α-cristobalite SiO2(101) surface with 4.9 single silanol groups per nm², band of the O-H stretch of weakly hydrogen-bonded OH bonded to Hf and Si (one mode per cell) at the reacting site after the step In-O-H* + HfCl4 → In-O-HfCl3* + HCl (earlier: InMe3 binds at O-H and loses Me as CH4, then H2O replaces the grafted group's Me with OH, releasing CH4 (twice)), A_cell = 1.6 nm²
functional: r2SCAN+rVV10
remark: such values missed their lab check in r2SCAN+rVV10; the product may have lower forms
harmonic wavenumber: 3502 cm-1
harmonic wavenumber with D in place of H: 2549 cm-1